First-principles data

r2SCAN+rVV10 run on SnAsTe3 [R3m] finished: density of states at the Fermi level = 0.47 per eV per atom
r2SCAN run on Au4In3 [#139] finished: density of states at the Fermi level = 0.27 per eV per atom
r2SCAN run on Sc6CoSb2 [P-62m] finished: density of states at the Fermi level = 0.60 per eV per atom
r2SCAN run on Ti6NbIn3 [#11] finished: density of states at the Fermi level = 0.63 per eV per atom